Simulation summary

TiNbCGe in R3m by GGA-PBEsol -> enthalpy of formation -0.68 eV per atom